Simulation summary

DFT-PBEsol gives intermetallic HfZr2Fe in No. 36 a volume of 19.0 Å³ per atom.

r2SCAN+D3(BJ) predicts that Mo2TaSe4S2 in No. 8 has a volume of 20.0 Å³ per atom.

EAM (force field) gives intermetallic TiCoAl2 in No. 166 a volume of 15.6 Å³ per atom.

DFT-r2SCAN predicts that SrCa3MgIn3 in R3m has a volume of 30.0 Å³ per atom.

DFT-PBEsol gives intermetallic CaLaPdAu in No. 216 a volume of 23.4 Å³ per atom.

PET-OMat-S (machine-learned potential) predicts that intermetallic WRu4 in No. 87 has a volume of 14.3 Å³ per atom.

PET-OMat-S (machine-learned potential) gives TlLa2NaSeS3 in No. 6 a volume of 29.0 Å³ per atom.

PET-OMAD-S (machine-learned potential) gives TaAg6Pt2 in Immm a volume of 16.3 Å³ per atom.